Calculated properties

Crystal; Space group; Case; Functional; Theoretical bandgap energy [eV]
ordered Mg0.75Zn0.25O; Cmmm; at 2 GPa; HSE06 hybrid DFT; 5.38
lithium tetraselenophosphate; Pmn2_1; -; evGW0@r²SCAN; 3.79
Sn6SSe4Te; P3m1; on the lattice of Ge6SSe4Te; HSE06 hybrid DFT; 0.00
Sn3NbTa2Se6; P-62m; -; PBEsol+DMFT; 0.00